Calculations on an In atom (neighbours O at 2.05, 2.09, 2.13 and 2.29 Å; nearest metal Zn at 3.07 Å; 3.71 Å from the defect) with the most spin in its sphere at an O vacancy holding one H (charge 0; as H on metal; the missing O was bonded to 1 In, 1 Ga and 1 Zn; nearest metals Zn at 1.9 Å, In at 2.3 Å, Ga at 3.2 Å, In at 3.7 Å and In at 3.8 Å) in InGaZnO$_4$ (amorphous, low density, 5.24 g/cm³) with LAK on r²SCAN geometries (remark: a learned potential made the glass; it may ionize in a larger cell; this form is never the stable one in HSE06) yield a spin-up minus spin-down s-electron count in the atomic PAW sphere of 0.102 electrons, a p contribution to the atom's net spin in its projector augmented-wave (PAW) sphere of 0.032 electrons and a d-orbital spin population in the atom's PAW sphere of -0.003 electrons. With optB88-vdW//r²SCAN+rVV10, we obtain for the reaction [C5H7O2]* + MoF6 → F* + [C5H7O2]MoF5* at a full inhibitor layer of acetylacetone (enol) (bound by Hacac → C5H7O2* + ½ H2; 3.4 per nm²) on bare TiN(100) (1.78 nm² cell) (remark: not checked against measurements; from a constrained structure, not a true saddle; its electronic state is in doubt) a transition-state energy relative to the separated reactants of 1.15 eV. With ωB97X-D3(BJ), we obtain for gaseous SnH3(OMe)⁻ (doublet, anion of: trihydrido(methoxo)tin) (remark: the ion is at best metastable) a Hirshfeld partial charge on tin of 0.01 e, a lowest Hirshfeld charge of any monatomic H ligand on the Sn centre of -0.20 e, a highest Hirshfeld atomic charge of a terminal hydrogen bound to the central tin of -0.15 e, a Hirshfeld (stockholder) charge of coordinated methoxide of -0.49 e, a Hirshfeld spin on Sn of 0.60 and a lowest Hirshfeld atomic spin population of any monatomic H ligand on the central Sn of 0.01. With ωB97M-V//ωB97X-D3(BJ), we obtain for Cl⁻ production by DEA to gas-phase PbOCl$_2$ with PbOCl as the neutral fragment (remark: not checked against measurements) a 0 K thermochemical threshold energy of -2.03 eV. With r²SCAN on rescaled PBEsol geometries, we obtain for a substrate-free layer, 0.42 nm thick, parallel to the (100) plane of cubic cobalt aluminide (Pm$\bar{3}$m, No. 221) (thickness 3 atomic layers, two Al-terminated surfaces, T = 300 K, I ∥ [011]) (remark: not checked against measurements) a ballistic electrical conductance per unit transverse length of 5.06 G₀/nm, a ballistic Landauer conductance per cross-sectional area G/A of 0.927 ×10¹⁵ S/m², a ballistic conductance per area normalized to the bulk value of 2.44, a conductivity relative to bulk at the same constant relaxation time of 3.72 and a majority-spin fraction of the ballistic conductance of 87 %. Calculations on P replacing Al (PAl) in corundum (alumina) (charge -1, spin 1/2, about C3 symmetry, nucleus: Al with 6 O at 1.85 to 1.99 Å, 4.62 Å from the atom with the most spin, mean of 3 alike) with r²SCAN on HSE06 geometries yield a ²⁷Al nuclear quadrupole coupling constant (NQCC) of 2.34 MHz and a Voronoi spin population of the atom of 0.001 electrons. With rev-vdW-DF2//r²SCAN+rVV10, we obtain for the reaction N-H* + MoO2Cl2 → N-MoO2Cl* + HCl at a full inhibitor layer of butyltrihydroxysilane (bound by Si(nBu)(OH)3 + NH2* → SiC4H11O3* + NH3; 3.4 per nm²), less one molecule per cell, on a-Si$_3$N$_4$ with 4.3 NH$_2$/nm² and 4.3 NH/nm² (lateral cell area: 1.16 nm²) (remark: not checked against measurements; its edge-sharing tetrahedra may be unusually reactive; one patch of a glass that a learned potential made; the reference layer relaxed to a lower form; the separated products may be too high; the slab has a lower form) an overall energy change of reaction from isolated reactants to isolated products of 0.06 eV. Calculations on the step in which adsorbed CH$_3$C(CH$_3$)N and adsorbed O react to give adsorbed CH$_3$C(CH$_2$)N and adsorbed OH on Ni(111) with rev-vdW-DF2 (remark: not checked against measurements) yield an energy change of the surface reaction, each species adsorbed on its own of 0.34 eV. With rev-vdW-DF2, we obtain for a fully strained (unrelaxed in-plane) epitaxial Pd layer on Nb(100) (remark: the same calculation in r2SCAN+rVV10 missed its lab check on wetting) a layer 1 addition energy per atom, relative to the equilibrium bulk metal (negative: wets) of -1.22 eV, a per-atom energy of added monolayer 2 with the unstrained bulk metal as zero of -0.19 eV, a per-atom energy of added monolayer 3 with the unstrained bulk metal as zero of 0.17 eV, a change in surface energy on adding the first monolayer, relative to the bulk metal of -1.80 J/m², a binding energy per atom of the first monolayer relative to free atoms (positive = bound) of 5.24 eV and an energy per film atom to move the first monolayer from on top of the substrate to just below its top layer of 1.35 eV. Calculations on the reaction Hf(NMe2)4 → C8H23HfN4* + H* (by C-H scission; Hf(NMe2)4 = tetrakis(dimethylamido)hafnium) at a full inhibitor layer of benzenethiol (bound by PhSH → C6H5S* + ½ H2; 5.4 per nm²), less one molecule per cell, on bare Cu(111) surface (lateral cell area: 1.48 nm²) with r²SCAN+rVV10 (remark: not checked against measurements; a higher saddle may lie on the way; a surface atom is drawn up, over an unknown barrier; an unconfirmed saddle; the inhibitors move aside, over an unknown barrier) yield a transition-state energy relative to the separated reactants of 2.15 eV and an activation barrier from the adsorbed state of 2.82 eV. Calculations on interstitial H near the interface of SiO2 on Si(001) under 1.5% biaxial compression (on the a-SiO$_2$ side, 5.7 Å from interface 1, bonds: 1 O at charge +1, 1 Si at charge -1) with HISS (remark: one site in one model; the same calculation in HSE06 missed its lab check) yield an E$_t$ − E$_v$ (+1/-1), Si of 1.11 eV. With ωB97M-V//ωB97X-D3(BJ), we obtain for formation of the Cl⁺ fragment ion from gaseous BCl$_2$(PH$_3$)⁺ by neutral loss of BCl(PH$_3$) (remark: not checked against measurements; a ground state's spin is unsure; a ligand is only loosely held, with no true bond) a dissociation energy at 0 K of 11.10 eV.